formula & symmetry & method & shear modulus (VRH average) [GPa] & Hill-averaged Young's modulus [GPa] & single-crystal elastic constant C11 [GPa] & single-crystal elastic constant C12 [GPa] & single-crystal elastic constant C13 [GPa] & single-crystal elastic constant C33 [GPa] \\
\hline
PbSi4C5 & I-4 & SevenNet-l3i5 (machine-learned potential) & 111.2 & 276.6 & 301.3 & 103.9 & 134.4 & 271.6 \\